A (110)-oriented surface of chalcopyrite silver aluminum sulfide [I4̄2d] was studied in r²SCAN, where its surface energy σ equals 0.6 J m-2.
Within r²SCAN, orthorhombic O3 Rh1 Sr2 [Immm] is found to have a calculated min. direct gap of 0.21 eV and a calculated E_gap with SO coupling of 0.26 eV.
Within r²SCAN, monoclinic Au2 Ca5 [C2/c] is found to have a bulk elastic modulus of 31 GPa.
rhombohedral Hg4 S5 Zn1 [R3m] was studied in Slack's formula on r2SCAN's elastic constants, where its κ_lat at 300 K from Slack's equation equals 0.615 W m-1 K-1.